1. KPbSb in P6₃mc, hexagonal: LDA (VWN) computed band-gap energy 0.2 eV
2. BiBrMgS₂ in C2/m, monoclinic: GGA-PBEsol G_Hill 25.74 GPa, E_VRH 64.52 GPa, Hill-averaged Poisson ratio 0.253, longitudinal acoustic velocity (polycrystalline average) 3.797 km/s, S-wave velocity of the polycrystalline material 2.183 km/s, Debye temperature from elastic constants 253.1 K